When a nanosheet of Sn₃V₂O₈ (space group C2) (1 layer) is calculated with rev-vdW-DF2, the direction-averaged hole mass m_h (harmonic mean) is 1.440 m_0.

When the La₂O₂Se (112̄0) surface (space group P3̄m1) (4.0 Å film) is calculated with HSE06@PBE, the IP is 5.08 eV.

We ran LDA on SnSSe (space group C2/m) and found that its cell volume per atom is 23.8 A^3/atom.

When HfTi₂N₃ (space group I4/mmm) is calculated with rSCAN, the electronic density of states near the Fermi level (within about 0.4 eV) is 0.378 states/eV per atom.